Formula  Symmetry  System  Functional  Voronoi spin population of the atom [electrons]
diamond cubic Si  Fd-3m  S on Si's site next to interstitial O, charge +1, spin 1/2, about C1 symmetry, nucleus: Si with 4 Si at 2.35 to 2.36 Å, 3.65 Å from the atom with the most spin  r²SCAN on HSE06 geometries  0.026